Task: estimate the r2SCAN+rVV10 result for InHf$_{3}$N (space group No. 63).
Answer: theoretical density 12.60 g/cc, ΔE vs. competing phases -34 meV atom⁻¹, cohesion energy 6.51 eV/atom and N(E$_{F}$) 0.41 per eV per atom

Q: What does r2SCAN, from the Fermi surface give for Ni$_{2}$CaSi$_{2}$ (space group No. 139)?
A: The mean intraband plasma frequency is 5.46 eV.

Q: What does r2SCAN+rVV10 give for 2H-SnS2 (space group P-3m1)?
A: The theoretical Kane energy E$_{P}$ of the lowest direct interband transition is 0.19 eV.

Task: estimate the r2SCAN result for Li$_{2}$Si$_{2}$O$_{5}$ (space group No. 60) (temperature: 300).
Answer: largest eigenvalue of κ$_{lat}$ (r2SCAN, phonon BTE, T = 300 K) 10.26 W/m-K, κ$_{L}$ (avg., isotopically pure, 300 K, r2SCAN-BTE) 8.52 W/m-K, four-phonon contribution to the total scattering rate of heat-carrying phonons at 300 K (BTE, r2SCAN) 14 % and MFP below which phonons contribute 50% of κ$_{lat}$ at 300 K (r²SCAN, BTE) 65.4 nm

Q: What does r2SCAN give for SnPbS$_{2}$ (space group No. 166)?
A: The ΔH$_{f}$ is -0.52 eV/atom.

Task: estimate the r2SCAN result for Pd$_{4}$Sr$_{2}$P$_{3}$ (space group No. 119).
Answer: ΔH$_{f}$ -0.97 eV/atom

Task: estimate the r2SCAN result for BiAu (space group No. 194).
Answer: theoretical density 13.14 g/cc, ΔE vs. competing phases -9 meV atom⁻¹, cohesion energy 2.86 eV/atom and N(E$_{F}$) 0.42 per eV per atom

Task: estimate the r2SCAN result for Al$_{2}$NiZr$_{6}$ (space group No. 189).
Answer: ΔH$_{f}$ -0.37 eV/atom